{"formula": "LiSiB", "sg": "P-6m2", "case": "(0001)-oriented surface", "xc": "r2SCAN", "surface formation energy [J m⁻²]": 0.65}
{"formula": "Cs6TlPb5Br18", "sg": "P-1", "case": "(111) surface", "xc": "r2SCAN+rVV10", "remark": "may be polar", "surface formation energy [J m⁻²]": 0.26}
{"formula": "Y4Rh3", "sg": "I-43d", "case": "(110)-oriented surface", "xc": "r2SCAN", "remark": "perhaps lowered by a distortion", "surface formation energy [J m⁻²]": 1.23}
{"formula": "Ge2Si", "sg": "Pmma", "case": "(111)-oriented surface", "xc": "r2SCAN", "surface formation energy [J m⁻²]": 1.28}